α-cristobalite SiO2 (space group P41212), (001) surface, 7.1 Å film by DFT (LDA) → ionization potential 8.37 eV [expt.: SiO2 (amorphous): ionisation energy = 9.4 eV]
rhombohedral LiMoC2 (space group R-3m), (11-20) face, 6.1 Å thick layer by DFT (LDA) → work function 4.86 eV
cubic PbBi (space group Fm-3m), (001) face, 12.8 Å thick layer by WC (remark: doubtful) → density of states within about 0.2 eV of the Fermi level 0.597 states/eV per atom
rhombohedral MgGeO3 (space group R32) by rigid-ion Morse (force field) → bulk modulus 197 GPa [expt.: MgGeO3 (ilmenite structure, R-3): bulk modulus = 187 GPa (isothermal, pressure derivative assumed 4, static compression)]
CdZn2S2Se (space group Imm2), (100) surface, 3.9 Å film by HSE06@PBE → calculated smallest direct gap 3.340 eV
Zr3TiN2 (space group Amm2) by DFT (PBE) → density of states within about 0.4 eV of the Fermi level 0.540 states/eV per atom
tetragonal RuNiAl2 (space group P4/mmm) by DFT (PBEsol) → formation energy -0.69 eV/atom
MgHgZnTe3 (space group P3m1), (11-20) surface, 4.5 Å film by DFT (PBE) → electron affinity 3.11 eV
rock-salt PbTe, neutral O interstitial defect, 32-atom simulation cell, Pb-rich chemical potentials by MACE-MPA-0 (machine-learned potential) → formation energy -0.83 eV
HfSSe, sheet by DFT (LDA) → calculated band gap 0.59 eV
rhombohedral InGaSSe (space group R3m), atomically thin sheet, layer count 3 by HSE06@PBE (remark: doubtful) → electron affinity 5.00 eV
hexagonal In2TeSe (space group P63mc), atomically thin sheet, 1-layer slab by r2SCAN+D3(BJ) → mean distance to the nearest neighbour 2.742 Å, height between the outermost atoms 5.433 Å, lattice constant a 4.167 Å
GaAl4As3Sb2 (space group R3m) by PET-OMat-S (machine-learned potential) → bulk modulus 56 GPa
CdSiO3 (space group C2/m), (100) surface, 13.5 Å film by DFT (LDA) → ionization potential 7.41 eV
GeSb2STe3, neutral Sb vacancy (site 2 of 2) in a sheet, 28-atom cell by revTPSS (remark: doubtful) → work function 5.28 eV
rhombohedral BiSbTe3 (space group R3m) by PBE+D3(BJ) → formation energy -0.18 eV/atom
rutile TiO2, (100) face, 7.0 Å thick layer by DFT (PBE) → mean distance to the nearest neighbour 1.881 Å, distance between the film's outermost nuclei 6.528 Å, shortest distance between two atoms 1.853 Å
monoclinic ScSbSeTe2 (space group Cm), substitutional Pb impurity at the Sc site (9-fold site), sublattice concentration 1/6 by PBE+D3(BJ) → lattice constant a 13.99 Å, lattice constant b 3.898 Å, lattice constant c 10.03 Å, mean distance from the doped site to its 9 nearest neighbours 3.328 Å, change in volume per atom 2.713 %
rock-salt ZnSe by DFT (r2SCAN) → highest zone-centre vibration of the computed cell 162.5 cm⁻¹
orthorhombic PtNi2 (space group Immm), (100) face, 4.0 Å thick layer by MEAM (force field) → surface energy 2.03 J/m2
α-CdSO4 by DFT (PBEsol) → formation energy -1.44 eV/atom [expt.: formation enthalpy = -925.9 kJ/mol (298 K)]
monoclinic LiSbS2 (space group C2/c), neutral Sb monovacancy, relative to the pure elements, supercell of 32 atoms by DFT (PBEsol) → formation energy 1.45 eV
tetragonal CuSnO2 (space group P4mm), atomically thin sheet, 1-layer slab by LDA+U (remark: doubtful) → density of states within about 0.2 eV of the Fermi level 0.305 states/eV per atom
ScInN2, (11-20) slab, thickness ≈ 7 Å, Y substituted for the outermost Sc by DFT (PBE) → mean distance to the nearest neighbour 2.116 Å, height between the outermost atoms 5.686 Å, distance from a replaced site to the nearest atom of the rest of the film 2.177 Å